Si(111) with one H bonded to every outermost Si atom, etch step (*Si)SiCl3 + HCl(g) → *SiH + SiCl4(g) (HCl breaking the last Si-Si back bond; once the site has reacted with 2 HCl), 1.15 nm² cell by RPBE//r2SCAN+rVV10 (remark: not checked against measurements) -> E_ads before reaction (negative = bound) 0.04 eV, overall reaction energy at the most favorable site found, separated reactants to separated products -1.93 eV